Experimentally, Ba1 Mn1 S2 (Pnma) has a density of 4.11 g/cm³ (SrZnO2 type, pycnometry). At the r²SCAN+rVV10 level, Ba1 Mn1 S2 (Pnma, orthorhombic) shows a volumetric mass density of 4.26 g cm⁻³, a ΔE vs. competing phases of -13 meV per atom and an atomization energy per atom of 4.77 eV atom⁻¹.
According to DFT-r2SCAN, Au1 K1 Na2 O2 (Pnnm, orthorhombic) has a volumetric mass density of 4.86 g cm⁻³, a ΔE vs. competing phases of -22 meV per atom and an atomization energy per atom of 3.23 eV atom⁻¹.
According to DFT-r2SCAN, Lu2 O6 U1 (Immm, orthorhombic) has a volumetric mass density of 10.49 g cm⁻³, a ΔE vs. competing phases of -51 meV per atom and an atomization energy per atom of 7.16 eV atom⁻¹.
According to DFT-r2SCAN, PrAuSn (P63mc) has a volumetric mass density of 9.92 g cm⁻³, a ΔE vs. competing phases of 14 meV per atom and a density of states at the Fermi level of 0.15 per eV per atom.
According to DFT-r2SCAN, Cu2MgSiTeS3 (Cm) has a volumetric mass density of 4.07 g cm⁻³, a ΔE vs. competing phases of 71 meV per atom and an atomization energy per atom of 3.84 eV atom⁻¹.
At the DFT-r2SCAN level, Au1 Rh2 Zr1 (P4/mmm, tetragonal) shows a volumetric mass density of 12.83 g cm⁻³, a ΔE vs. competing phases of -36 meV per atom, an atomization energy per atom of 5.72 eV atom⁻¹ and a density of states at the Fermi level of 0.72 per eV per atom.
At the r²SCAN+rVV10 level, Dy3 Ga2 Ni6 (Im-3m, cubic) shows a volumetric mass density of 9.63 g cm⁻³, a ΔE vs. competing phases of -15 meV per atom and a density of states at the Fermi level of 0.66 per eV per atom.
At the DFT-r2SCAN level, Fe1 Ge1 Si30 (P1, triclinic) shows a volumetric mass density of 2.51 g cm⁻³, a ΔE vs. competing phases of 107 meV per atom and an atomization energy per atom of 4.56 eV atom⁻¹.
At the DFT-r2SCAN level, Nb6 Sn6 Tb1 (P6/mmm, hexagonal) shows a volumetric mass density of 8.53 g cm⁻³, a ΔE vs. competing phases of -21 meV per atom and a density of states at the Fermi level of 0.17 per eV per atom.
At the DFT-r2SCAN level, B3 Co1 V1 (Cmcm, orthorhombic) shows a volumetric mass density of 6.14 g cm⁻³, a ΔE vs. competing phases of -4 meV per atom, an atomization energy per atom of 6.19 eV atom⁻¹ and a density of states at the Fermi level of 0.34 per eV per atom.
At the r²SCAN+rVV10 level, Bi4 Mg1 S7 (Cm, monoclinic) shows a volumetric mass density of 6.11 g cm⁻³, a ΔE vs. competing phases of 18 meV per atom and an atomization energy per atom of 3.44 eV atom⁻¹.
When BiFeO3 (rhombohedral R3c) is measured, the density is 8.33 g/cm³ (powder, X-ray density, XRD Rietveld). According to r²SCAN+U, β-bismuth ferrite has a volumetric mass density of 8.64 g cm⁻³ and a ΔE vs. competing phases of 23 meV per atom.
At the DFT-r2SCAN level, BaY2O4 (Pnma) shows a volumetric mass density of 5.77 g cm⁻³, a ΔE vs. competing phases of -29 meV per atom and an atomization energy per atom of 6.67 eV atom⁻¹.
At the DFT-r2SCAN level, Pb2 Pt1 (I4/mcm, tetragonal) shows a volumetric mass density of 14.15 g cm⁻³, a ΔE vs. competing phases of 61 meV per atom, an atomization energy per atom of 3.94 eV atom⁻¹ and a density of states at the Fermi level of 0.48 per eV per atom.
At the r²SCAN+rVV10 level, Bi2 Pd3 S2 (C2/m, monoclinic) shows a volumetric mass density of 9.12 g cm⁻³, a ΔE vs. competing phases of 12 meV per atom, an atomization energy per atom of 3.88 eV atom⁻¹ and a density of states at the Fermi level of 0.29 per eV per atom.
At the DFT-r2SCAN level, ZnBeO2 (I-42d) shows a volumetric mass density of 4.91 g cm⁻³, a ΔE vs. competing phases of 43 meV per atom and an atomization energy per atom of 4.98 eV atom⁻¹.
Experimentally, ScBO3 (R-3c) has a density of 3.47 g/cm³ (calcite, X-ray). According to DFT-r2SCAN, calcite-type scandium borate (R-3c, rhombohedral) has a volumetric mass density of 3.44 g cm⁻³, a ΔE vs. competing phases of -24 meV per atom and an atomization energy per atom of 7.00 eV atom⁻¹.
At the DFT-r2SCAN level, Ga2 O5 Si1 (P-1, triclinic) shows a volumetric mass density of 5.12 g cm⁻³, a ΔE vs. competing phases of 25 meV per atom and an atomization energy per atom of 5.48 eV atom⁻¹.
According to DFT-r2SCAN, melilite-type Ba2ZnGe2O7 has a volumetric mass density of 5.09 g cm⁻³, a ΔE vs. competing phases of -22 meV per atom and an atomization energy per atom of 5.15 eV atom⁻¹.
At the DFT-r2SCAN level, Ir2 Si3 (P63/mmc, hexagonal) shows a volumetric mass density of 10.24 g cm⁻³, a ΔE vs. competing phases of 111 meV per atom, an atomization energy per atom of 6.22 eV atom⁻¹ and a density of states at the Fermi level of 0.29 per eV per atom.
At the DFT-r2SCAN level, Ca2AlGe (Amm2) shows a volumetric mass density of 2.83 g cm⁻³, a ΔE vs. competing phases of 32 meV per atom, an atomization energy per atom of 3.48 eV atom⁻¹ and a density of states at the Fermi level of 0.28 per eV per atom.
According to DFT-r2SCAN, In4 S9 Sb2 (P21/m, monoclinic) has a volumetric mass density of 4.28 g cm⁻³, a ΔE vs. competing phases of 78 meV per atom and an atomization energy per atom of 3.29 eV atom⁻¹.
According to DFT-r2SCAN, Ba4 O12 Ru3 Zr1 (R-3m, rhombohedral) has a volumetric mass density of 6.70 g cm⁻³, a ΔE vs. competing phases of -8 meV per atom and an atomization energy per atom of 5.79 eV atom⁻¹.
According to DFT-PBEsol, Be1 Cd1 S2 (Pna21, orthorhombic) has a volumetric mass density of 4.13 g cm⁻³ and a ΔE vs. competing phases of 26 meV per atom.
At the DFT-r2SCAN level, In1 P1 Pd5 (P4/mmm, tetragonal) shows a volumetric mass density of 10.36 g cm⁻³, a ΔE vs. competing phases of -65 meV per atom, an atomization energy per atom of 4.35 eV atom⁻¹ and a density of states at the Fermi level of 0.15 per eV per atom.
According to DFT-r2SCAN, Ba2 Mn1 O4 (I4/mmm, tetragonal) has a volumetric mass density of 6.41 g cm⁻³, a ΔE vs. competing phases of 30 meV per atom and an atomization energy per atom of 5.32 eV atom⁻¹.
At the DFT-r2SCAN level, YCu3 (Cmcm) shows a volumetric mass density of 7.27 g cm⁻³, a ΔE vs. competing phases of 24 meV per atom, an atomization energy per atom of 4.15 eV atom⁻¹ and a density of states at the Fermi level of 0.45 per eV per atom.
At the r²SCAN+rVV10 level, Se1 Te4 Zn5 (P3m1, trigonal) shows a volumetric mass density of 5.64 g cm⁻³, a ΔE vs. competing phases of 23 meV per atom and an atomization energy per atom of 2.68 eV atom⁻¹.
At the r²SCAN+rVV10 level, Cu3 Hg1 Te2 (C2/m, monoclinic) shows a volumetric mass density of 8.17 g cm⁻³, a ΔE vs. competing phases of 53 meV per atom, an atomization energy per atom of 3.06 eV atom⁻¹ and a density of states at the Fermi level of 0.37 per eV per atom.
When Ag1 Au1 S1 (petrovskaite) is measured, the density is 9.44 g/cm³ (X-ray density). At the DFT-r2SCAN level, Ag1 Au1 S1 (P21/m, monoclinic) shows a volumetric mass density of 8.16 g cm⁻³, a ΔE vs. competing phases of 52 meV per atom and an atomization energy per atom of 3.18 eV atom⁻¹.
According to DFT-r2SCAN, LiScF4 (I41/a) has a volumetric mass density of 3.42 g cm⁻³, a ΔE vs. competing phases of -8 meV per atom and an atomization energy per atom of 5.41 eV atom⁻¹.
According to r²SCAN+U, Mn1 O8 Ra4 Ti1 (Cmmm, orthorhombic) has a volumetric mass density of 8.41 g cm⁻³ and a ΔE vs. competing phases of 50 meV per atom.